Calculations on tetragonal OsO2Cl in P4/mmm with r2SCAN, from the optical spectrum yield a Drude plasma energy ħω_p of 5.53 eV. Calculations on tetragonal Bi3Sr2Sb3 in P4mm with r2SCAN+rVV10, from the optical spectrum yield a Drude plasma energy ħω_p of 6.45 eV. With r2SCAN, from the optical spectrum, we obtain for ThIr3B2 in P6/mmm a Drude plasma energy ħω_p of 4.97 eV. With r2SCAN, from the optical spectrum, we obtain for orthorhombic PdAsS in Pmn21 a Drude plasma energy ħω_p of 4.01 eV. With r2SCAN, from the optical spectrum, we obtain for 3R-Nb2CS2 a Drude plasma energy ħω_p of 2.17 eV. With r2SCAN+rVV10, from the optical spectrum, we obtain for trigonal Bi3CuPd3Mg2 in P3m1 a Drude plasma energy ħω_p of 5.42 eV. With PBEsol, from the optical spectrum, we obtain for cubic Ta3N4 in Pm-3m (wavelength: 633, thickness: 10) a Drude plasma energy ħω_p of 7.69 eV. With r2SCAN+rVV10, from the optical spectrum, we obtain for hexagonal Ca3Li2N6 in P63/mcm a Drude plasma energy ħω_p of 2.72 eV. With r2SCAN+rVV10, from the optical spectrum, we obtain for cubic Zn2PtTi in Fm-3m a Drude plasma energy ħω_p of 2.76 eV. With r2SCAN, from the optical spectrum, we obtain for orthorhombic Ga4NiLu in Cmcm a Drude plasma energy ħω_p of 4.92 eV. With r2SCAN, from the optical spectrum, we obtain for L12 Al3Y in Pm-3m a Drude plasma energy ħω_p of 5.95 eV. With r2SCAN, from the optical spectrum, we obtain for Ca2In in Pnma a Drude plasma energy ħω_p of 1.99 eV. With r2SCAN+rVV10, from the optical spectrum, we obtain for tetragonal Lu2SbO2 in I4/mmm a Drude plasma energy ħω_p of 5.07 eV. With PBE, from the optical spectrum, we obtain for Rb2C6H in R-3m (wavelength: 1064, thickness: 10) a Drude plasma energy ħω_p of 3.68 eV. Calculations on orthorhombic Bi2Pt2Li3 in Pmn21 with r2SCAN+rVV10, from the optical spectrum yield a Drude plasma energy ħω_p of 4.85 eV. Calculations on orthorhombic ScRbBrCl2 in Cmcm with r2SCAN+rVV10, from the optical spectrum yield a Drude plasma energy ħω_p of 2.14 eV. Calculations on tetragonal RhCaNa2Si in P4/nmm with r2SCAN, from the optical spectrum yield a Drude plasma energy ħω_p of 3.50 eV. Calculations on rhombohedral Th3YC2 in R3m (wavelength: 633, thickness: 10) with PBEsol, from the optical spectrum yield a Drude plasma energy ħω_p of 3.22 eV. With PBEsol, from the optical spectrum, we obtain for rhombohedral Ga3Mg14Sr2 in R-3m (wavelength: 350, thickness: 10) a Drude plasma energy ħω_p of 3.56 eV. With r2SCAN, from the optical spectrum, we obtain for tetragonal Cu2Sr3O4Br2 in I4/mmm a Drude plasma energy ħω_p of 2.93 eV. With r2SCAN, from the optical spectrum, we obtain for Y6Se5 in C2/m a Drude plasma energy ħω_p of 2.62 eV. With r2SCAN, from the optical spectrum, we obtain for LiPdSn4 in I4/mcm a Drude plasma energy ħω_p of 5.31 eV. Calculations on tetragonal InNa5S2 in P4/nmm with r2SCAN+rVV10, from the optical spectrum yield a Drude plasma energy ħω_p of 3.64 eV. With r2SCAN+rVV10, from the optical spectrum, we obtain for trigonal Ta2CTe2 in P-3m1 a Drude plasma energy ħω_p of 2.64 eV. Calculations on monoclinic BiIn3Li in Cm with r2SCAN+rVV10, from the optical spectrum yield a Drude plasma energy ħω_p of 5.20 eV. With r2SCAN, from the optical spectrum, we obtain for AgO in P6222 a Drude plasma energy ħω_p of 3.39 eV. Calculations on monoclinic WOF2 in C2/m with r2SCAN+rVV10, from the optical spectrum yield a Drude plasma energy ħω_p of 4.58 eV. Calculations on Pd3PbBi in P-6m2 with r2SCAN+rVV10, from the optical spectrum yield a Drude plasma energy ħω_p of 5.07 eV. With r2SCAN, from the optical spectrum, we obtain for orthorhombic Nb3Ag2TeS6 in Amm2 a Drude plasma energy ħω_p of 2.08 eV. With PBEsol, from the optical spectrum, we obtain for Sr2Mg2In in Immm (wavelength: 350, thickness: 10) a Drude plasma energy ħω_p of 3.58 eV. With r2SCAN, from the optical spectrum, we obtain for orthorhombic Cu2GeTe3 in Imm2 a Drude plasma energy ħω_p of 1.51 eV. Calculations on SrY3Bi4 in Pm-3m with r2SCAN, from the optical spectrum yield a Drude plasma energy ħω_p of 2.78 eV.